Computed values

When the second intermediate in the aqueous cleavage of the Si-N bond of Si(SiH3)(NH2)2-NHSiH3 (a cluster model of silicon-rich nitride) by H3PO4 (3 further explicit waters, etchant at 1 mol/L, associative path; at this point: adduct) is calculated with ωB97M-V/SMD//B3LYP-D4, the Si(central)–N(leaving) Wiberg index is 0.78, the q_IAO(central Si) is 1.37 e, the IAO partial charge of the leaving nitrogen atom is -1.17 e and the Wiberg bond order of the new Si–O bond is 0.46.
When a C atom (in C5H9N2, which has no bond to the surface; bonded to H, C and N; one of 2 alike) of reacted 1,3-dimethylimidazol-2-ylidene (turned into C5H9N2 (with H from the slab, with no bond to the surface)) on Si(100)-(2×1), with one OH and one H on each dimer, and every OH on the same side of the row (coverage 0.85 per nm²) is calculated with r²SCAN on r²SCAN+rVV10 geometries (remark: other products may be lower), the C Bader charge (ground state) is 0.42 e.